{"compound": "Cs6HgSe4", "space_group": "P63mc", "method": "r²SCAN+rVV10", "E_form [eV/atom]": -1.22}
{"compound": "RhMgKF6", "space_group": "Pna21", "method": "rev-vdW-DF2", "E_form [eV/atom]": -2.62}
{"compound": "SnGaKO4", "space_group": "Pmc21", "method": "r²SCAN", "E_form [eV/atom]": -1.90}
{"compound": "ordered CsHg2.5Cd0.5", "space_group": "Amm2", "method": "r²SCAN+rVV10", "E_form [eV/atom]": -0.18}
{"compound": "Ca2YS3", "space_group": "C2/m", "method": "r²SCAN", "E_form [eV/atom]": -2.38}
{"compound": "Zn2SrSb2", "space_group": "P-3m1", "method": "r²SCAN+rVV10", "E_form [eV/atom]": -0.59}
{"compound": "spinel CdY2Se4", "method": "r²SCAN+rVV10", "E_form [eV/atom]": -1.77}
{"compound": "Os2SrSi2", "space_group": "I4/mmm", "method": "GGA-PBE", "E_form [eV/atom]": -0.45}
{"compound": "olivine-type SnCa2S4", "method": "r²SCAN+rVV10", "E_form [eV/atom]": -1.62}
{"compound": "alpha-mercury", "system": "no spin", "method": "r²SCAN+D4", "E_form [eV/atom]": 0.00}
{"compound": "PbCa2Sb2", "space_group": "P-3m1", "method": "r²SCAN", "E_form [eV/atom]": -0.78}
{"compound": "ZrNbCN", "space_group": "P4/mmm", "method": "r²SCAN", "E_form [eV/atom]": -1.23}
{"compound": "NbBr2F2", "space_group": "Immm", "method": "r²SCAN+D4", "E_form [eV/atom]": -2.20}
{"compound": "Al16Rh7Li6", "space_group": "Fm-3m", "method": "r²SCAN", "E_form [eV/atom]": -0.72}
{"compound": "BiBr", "space_group": "C2/m", "method": "rev-vdW-DF2", "E_form [eV/atom]": -0.46}
{"compound": "Nb2CAs MAX phase", "method": "r²SCAN+rVV10", "E_form [eV/atom]": -0.78}
{"compound": "KCuTiS3", "space_group": "C2/m", "method": "r²SCAN", "E_form [eV/atom]": -1.20}
{"compound": "WC-type zirconium monotelluride", "method": "r²SCAN+rVV10", "E_form [eV/atom]": -1.07}
{"compound": "NaSH·H2O", "space_group": "Cc", "method": "r²SCAN", "E_form [eV/atom]": -0.93}
{"compound": "Tl6Pd2S3", "space_group": "P31m", "method": "r²SCAN+rVV10", "E_form [eV/atom]": -0.28}
{"compound": "Na2AgAs", "space_group": "Cmcm", "method": "r²SCAN+rVV10", "E_form [eV/atom]": -0.45}
{"compound": "Fe2NaAs2", "space_group": "I4/mmm", "system": "no spin", "method": "r²SCAN", "E_form [eV/atom]": -0.07}
{"compound": "PtTcSc2", "space_group": "Fm-3m", "method": "GGA-PBEsol", "E_form [eV/atom]": -0.73}
{"compound": "TiZnRb2O4", "space_group": "C2221", "method": "r²SCAN", "E_form [eV/atom]": -2.36}
{"compound": "CsLiWO4 (cesium lithium tungstate)", "space_group": "P63", "method": "r²SCAN", "E_form [eV/atom]": -2.42}
{"compound": "Na3NbO4 (sodium orthoniobate)", "space_group": "R3m", "method": "r²SCAN", "E_form [eV/atom]": -2.31}
{"compound": "LiPdCu", "space_group": "Cmmm", "method": "GGA-PBE", "E_form [eV/atom]": -0.28}
{"compound": "TlAsF6", "space_group": "R-3", "method": "r²SCAN+rVV10", "E_form [eV/atom]": -2.37}
{"compound": "Pt3Ga2Al3Si", "space_group": "P3m1", "method": "r²SCAN", "E_form [eV/atom]": -0.80}
{"compound": "Ru6Sc7Cl2", "space_group": "I4/mmm", "method": "r²SCAN+rVV10", "E_form [eV/atom]": -0.86}
{"compound": "NaBePO4", "space_group": "R3c", "method": "r²SCAN+rVV10", "E_form [eV/atom]": -2.62}
{"compound": "ZnV2MoO9", "space_group": "P4/n", "method": "r²SCAN", "E_form [eV/atom]": -2.18}